## SbSeCl [C2/m], sheet, 4 layers
mTASK results
EA: 4.2 eV

## ordered Sn0.5Ge1.5C [No. 156], (11-20) surface, 3.6 Å film
HSE06 results
EA: 4.4 eV

## CsInBr3 [No. 2], (010) surface, 15.0 Å film
MS1 results
EA: 2.8 eV

## ZnInAsTe [No. 160], (11-20) surface, 10.7 Å film
optB86b-vdW results
EA: 4.4 eV

## Sr2ZnNAs [No. 11], (100) surface, 19.5 Å film
PBEsol results
EA: 1.7 eV

## orthorhombic antimony selenide [No. 62], two-dimensional structure, 2 layers
HSE06@PBE results
EA: 4.1 eV
experiment: Sb2Se3 (Pnma): electron affinity = 4.15 eV

## BaScAgS2Se [No. 63], (110) surface, 7.7 Å film
vdW-DF-C09 results
EA: 2.5 eV

## SrSnTeO6 [P312], (11-20) surface, 5.3 Å film
HISS+SOC results
EA: 3.4 eV

## CaBi2O6 [P-31m], (11-20) surface, 11.1 Å film
LDA results
EA: 6.6 eV

## Cs2CrF6 [Fm-3m], (110) surface, 6.3 Å film
N12-SX results
EA: 4.9 eV

## Hg3ZnTe4 [R3m], (11-20) surface, 11.3 Å film
PBEsol+D3 results
EA: 4.0 eV

## Pb3SnSe4 [I4/mmm], (100) surface, 9.1 Å film
HISS results
EA: 3.6 eV

## InAl2NAs2 [No. 156], (11-20) surface, 5.8 Å film
HSE06 results
EA: 4.2 eV

## potassium tetraiodoaurate (KAuI4) [No. 14], (001) surface, 20.3 Å film
vdW-DF-cx results
EA: 4.7 eV

## double perovskite strontium yttrium tantalate, (010) surface, 5.9 Å film
HSE06 results
EA: 1.5 eV

## Zr2TiS6, neutral sulfur monovacancy (next to 2 Ti and 1 Zr) in a sheet, 27-atom cell
HSE06 results
remark: doubtful: the cells may be in different spin or electronic states, so their differences needn't come from the stated change
EA: 4.9 eV

## Sn2Ge3C [Imm2], (100) surface, 3.9 Å film
r2SCAN results
EA: 4.1 eV

## SiAsS [No. 2], two-dimensional structure, 2 layers
revTPSS results
EA: 3.9 eV

## calcium zinc oxysulfide (CaZnOS) [No. 186], (11-20) surface, 3.7 Å film
LDA results
EA: 2.6 eV

## YHSe2, neutral yttrium monovacancy in a sheet, 32-atom cell
HSEsol results
remark: doubtful
EA: 5.1 eV

## ordered Cd0.6Zn0.4Te [No. 8], (010) surface, 6.7 Å film
r2SCAN results
EA: 3.5 eV

## Ga4AlP3As2 [No. 160], (11-20) surface, 7.8 Å film
optB88-vdW results
EA: 4.2 eV

## rhenium ditelluride (ReTe2), two-dimensional structure
HSE06 results
EA: 3.5 eV

## In2Ga4Te3S3, sheet
vdW-DF-C09 results
remark: doubtful
EA: 4.0 eV

## InB4Sb5 [No. 44], (100) surface, 7.5 Å film
PBEsol results
EA: 4.4 eV

## LiCNS [No. 62], (010) surface, 9.1 Å film
vdW-DF3-opt2 results
EA: 2.4 eV

## Ca2Hf3O8 [C2/m], (100) surface, 5.2 Å film
r2SCAN results
remark: doubtful: two programs disagree under PBEsol
EA: 0.5 eV

## ordered Ge0.4Si0.6 [No. 15], (001) surface, 15.5 Å film, hydrogen-capped
BLYP results
EA: 4.4 eV

## manganese hexafluorotitanate (MnTiF6) [No. 225], (001) surface, 15.8 Å film
r2SCAN+rVV10 results
EA: 5.1 eV

## Sn3Se3S [No. 11], two-dimensional structure, 2 layers
LDA results
EA: 4.8 eV

## sodium manganese trichloride (NaMnCl3) [No. 148], (10-11) surface, 10.8 Å film
HSE12s results
EA: 2.1 eV

## ZrSn2S6 [P-31m], sheet, 1 layer
HISS+SOC results
EA: 5.7 eV